First-principles data

HSE06 hybrid DFT predicts that Cd substituting for Zn in BaSr2Zn (C2/m) (1 in 8) has a density of states within about 0.4 eV of the Fermi energy of 0.874 states/eV per atom.
DFT (PBEsol) gives Sr₃Nb₄O₁₂ (Im3̄) a density of states within about 0.4 eV of the Fermi energy of 0.170 states/eV per atom.
HSEsol gives UWN₄ (P4/mmm) a density of states within about 0.4 eV of the Fermi energy of 0.160 states/eV per atom.
BEEF-vdW predicts that a neutral Al vacancy defect (site 3 of 3) in NbNi₄Al₅ (P4/mmm) (40 atoms per supercell) has a density of states within about 0.4 eV of the Fermi energy of 0.469 states/eV per atom.
DFT (PBEsol) predicts that Nb₄GaTe₆Se₂ (Imm2) has a density of states within about 0.4 eV of the Fermi energy of 0.513 states/eV per atom.
DFT (PBEsol) predicts that Sb substituting for Se (5-fold site) in In₄Se₃S₂ (C2/m) (16.7% Sb-doped) has a density of states within about 0.4 eV of the Fermi energy of 0.227 states/eV per atom.
r2SCAN meta-GGA predicts that Fe substituting for Ti (site 1 of 2) in HfTi₂NbN₄ (P4mm) (1-in-8 replacement) has a density of states within about 0.4 eV of the Fermi energy of 0.390 states/eV per atom, a spin polarization ratio near the Fermi energy of -5.88 %, a total spin moment ms of the cell of 3.304 μ_B and a maximum spin magnetic moment on a single atom of 3.291 μ_B.
r²SCAN+rVV10 predicts that W substituting for Ni (site 1 of 2) in BaNi₄O₈ (R3̄m) (25% W-doped) (remark: doubtful: the average over energy may be far from the value at the Fermi level itself, and can even change the other way) has a density of states within about 0.4 eV of the Fermi energy of 0.235 states/eV per atom and a spin polarization ratio near the Fermi energy of 97.81 %.
rVV10 predicts that VPt₂Se₄Te₂ (C2/m) has a density of states within about 0.4 eV of the Fermi energy of 0.551 states/eV per atom, a spin polarization ratio near the Fermi energy of 49.30 % and a maximum spin magnetic moment on a single atom of 1.559 μ_B.
SG4 predicts that Zn₂PSb₃ (Cmc2₁) has a density of states within about 0.4 eV of the Fermi energy of 0.246 states/eV per atom.
r2SCAN meta-GGA predicts that O substituting for C (site 4 of 6) in Ti2Ta2AlC3 (P3m1) (4.17% O) has a density of states within about 0.4 eV of the Fermi energy of 0.297 states/eV per atom.
DFT (PBEsol) predicts that MnFePt₃Ni₃ (Pmmm) has a density of states within about 0.4 eV of the Fermi energy of 0.817 states/eV per atom, a spin polarization ratio near the Fermi energy of -11.83 % and a maximum spin magnetic moment on a single atom of 3.505 μ_B.
r2SCAN meta-GGA gives Hf substituting for Ti (3-fold site) in Ti₈SiC₃ (R3̄m) (1-in-16 replacement) a density of states within about 0.4 eV of the Fermi energy of 0.638 states/eV per atom.
DFT (PBEsol) predicts that Sb substituting for Si (next to 1 Mo, 5 Si and 4 W) in TaW2Mo2Si10 (I4/mmm) (5% Sb) has a density of states within about 0.4 eV of the Fermi energy of 0.191 states/eV per atom.
HSE06 hybrid DFT gives Ni substituting for Co in MnCo2Al (Fm-3m) (12.5% Ni) a density of states within about 0.4 eV of the Fermi energy of 0.426 states/eV per atom, a spin polarization ratio near the Fermi energy of -43.65 %, a total spin moment ms of the cell of 26.16 μ_B and a maximum spin magnetic moment on a single atom of 3.872 μ_B.
vdW-DF gives Hf3ZrSeTe7 (Cm) a density of states within about 0.4 eV of the Fermi energy of 0.256 states/eV per atom.
HSE06 hybrid DFT predicts that Pb substituting for Si in YRe₄Si₂ (P4₂/mnm) (1-in-8 replacement) has a density of states within about 0.4 eV of the Fermi energy of 0.326 states/eV per atom.
DFT (PBEsol) gives Al substituting for Co (next to 9 Co and 3 Pd) in CoPd (P-6m2) (25% Al) a density of states within about 0.4 eV of the Fermi energy of 0.975 states/eV per atom, a spin polarization ratio near the Fermi energy of -52.94 %, a total spin moment ms of the cell of 5.968 μ_B and a maximum spin magnetic moment on a single atom of 2.045 μ_B.
DFT-LDA gives a neutral Y vacancy defect (14-fold site) in Y₅Ag₂In (I4/mcm) (32 atoms per supercell) a density of states within about 0.4 eV of the Fermi energy of 1.289 states/eV per atom.
r2SCAN meta-GGA predicts that RhGa₃ (P4₂/mnm) has a density of states within about 0.4 eV of the Fermi energy of 0.217 states/eV per atom.
DFT-LDA gives HfTiSe₄ (P2/m) a density of states within about 0.4 eV of the Fermi energy of 0.292 states/eV per atom.
HISS predicts that Sn substituting for Si in Mn5Si3-type pentatitanium trisilicide (1-in-12 replacement) has a density of states within about 0.4 eV of the Fermi energy of 0.392 states/eV per atom.
r²SCAN+D3(BJ)-ATM predicts that F substituting for O (2-fold site) in WInO₄ (P2₁/c) (1-in-16 replacement) has a density of states within about 0.4 eV of the Fermi energy of 0.409 states/eV per atom.
vdW-DF-cx gives Cd substituting for Ti in hexagonal titanium diboride (1-in-8 replacement) a density of states within about 0.4 eV of the Fermi energy of 0.186 states/eV per atom.
HSE12s predicts that D024 TiPt₃ (remark: doubtful: the average over energy may be far from the value at the Fermi level itself, and can even change the other way) has a density of states within about 0.4 eV of the Fermi energy of 0.246 states/eV per atom.
DFT (PBEsol) predicts that WSi₄C₅ (R3m) has a density of states within about 0.4 eV of the Fermi energy of 0.215 states/eV per atom.
HSE06 hybrid DFT predicts that Ca₄FeMn₂C₅ (C2/m) has a density of states within about 0.4 eV of the Fermi energy of 0.306 states/eV per atom, a spin polarization ratio near the Fermi energy of -50.90 % and a maximum spin magnetic moment on a single atom of 3.598 μ_B.
DFT (PBEsol) gives Lu₅ScZn₅Si (Cmm2) a density of states within about 0.4 eV of the Fermi energy of 0.662 states/eV per atom and an alloy formation enthalpy from the Cmmm parent compounds Sc₆Zn₅Si and Lu₆Zn₅Si of 5.618 meV per atom.
WC predicts that BaLaZr₂N₅ (P4/mmm) has a density of states within about 0.4 eV of the Fermi energy of 0.574 states/eV per atom.
r²SCAN+SOC gives a neutral Pd vacancy defect (site 3 of 4) in HfPd₉Sn₂ (P4/mmm) (24 atoms per supercell) a density of states within about 0.4 eV of the Fermi energy of 0.256 states/eV per atom.
HSE06 hybrid DFT gives a neutral Ni vacancy defect in Mo₃Ru₂Ni (P6̄m2) (54 atoms per supercell) a density of states within about 0.4 eV of the Fermi energy of 0.623 states/eV per atom.
HSE06 hybrid DFT predicts that Cs2TaF2Br4 (C2/m) has a density of states within about 0.4 eV of the Fermi energy of 0.293 states/eV per atom.